First-principles data

orthorhombic Sr<sub>2</sub>Fe<sub>3</sub>O<sub>3</sub>Se<sub>2</sub> (space group Pbam), neutral selenium vacancy (VSe), selenium-rich environment by DFT (r2SCAN) -> formation energy 3.7 eV
triclinic CaTi<sub>4</sub>O<sub>8</sub> (space group P-1), neutral oxygen vacancy (VO), 2i, frac. coords. 0.32 0.19 0.31, μ_O at the O-rich limit by r2SCAN+U -> formation energy 6.1 eV
rhombohedral ZnInGaO<sub>4</sub> (space group R3m), neutral oxygen vacancy (VO), Wyckoff 3a, (x, y, z) = (0, 0, 0.36), O-rich chemical potentials by DFT (r2SCAN) -> formation energy 4.5 eV
fluorite-type HoH<sub>2</sub>, neutral hydrogen vacancy (VH), hydrogen-rich environment by DFT (r2SCAN) -> formation energy 1.6 eV
orthorhombic ScMnAl (space group Imma), neutral aluminum vacancy (VAl), aluminum-rich environment by DFT (r2SCAN) -> formation energy 2.5 eV
cubic Hf<sub>3</sub>NbO (space group Pm-3m), neutral oxygen vacancy (VO), oxygen-rich environment by DFT (r2SCAN) -> formation energy 6.1 eV
hibonite (CaAl<sub>12</sub>O<sub>19</sub>), neutral calcium vacancy (VCa), calcium-rich environment by DFT (r2SCAN) -> formation energy 9.8 eV
orthorhombic YTaN<sub>2</sub> (space group Pnma), neutral nitrogen vacancy (VN), N-rich chemical potential, lattice site 4c, frac. coords. [0.24, 0.25, 0.5] by DFT (r2SCAN) -> formation energy 3.5 eV
Mg4TeSe2S (space group P-4m2), neutral Se vacancy, Se-rich by r2SCAN+rVV10 -> formation energy 4.5 eV
orthorhombic ordered MgGe<sub>0.5</sub>Si<sub>0.5</sub>N<sub>2</sub> (space group Pmn2<sub>1</sub>), neutral magnesium vacancy (VMg), magnesium-rich environment by DFT (r2SCAN) -> formation energy 6.5 eV
gamma-TiAl (space group P4/mmm), neutral Al vacancy, Al-rich by DFT (r2SCAN) -> formation energy 2.9 eV
tetragonal Nd<sub>2</sub>CdGe<sub>2</sub> (space group P4/mbm), neutral neodymium vacancy (VNd), neodymium-rich environment by DFT (r2SCAN) -> formation energy 3.8 eV
cubic CaCu<sub>3</sub>Rh<sub>4</sub>O<sub>12</sub> (space group Im-3), neutral calcium vacancy (VCa), calcium-rich environment by DFT (r2SCAN) (remark: Another defect let the crystal relax to a form that is 3 meV per atom lower, so the crystal may be unstable, though in a metal so small a gain may come from the sampling of k-points) -> formation energy 7.1 eV
ZnTa2O6 (space group P42/mnm), neutral Ta vacancy, Ta-rich by DFT (r2SCAN) -> formation energy 15.6 eV
A15 V<sub>3</sub>Au, neutral gold vacancy (Vac<sub>Au</sub>), gold-rich environment by DFT (r2SCAN) (remark: ends as V on Au's site beside a vacancy of V) -> formation energy 2.8 eV
orthorhombic GeAsSe (space group Pnna), neutral arsenic vacancy (VAs), arsenic-rich environment by r2SCAN+rVV10 -> formation energy 2.2 eV
orthorhombic YAlC (space group Cmcm), neutral yttrium vacancy (VY), yttrium-rich environment by r2SCAN+rVV10 -> formation energy 4.9 eV
triclinic Ba<sub>5</sub>Ti<sub>2</sub>N<sub>6</sub> (space group P-1), neutral nitrogen vacancy (VN), 2i, frac. coords. 0.24 0.66 0.15, μ_N at the N-rich limit by DFT (r2SCAN) -> formation energy 3.3 eV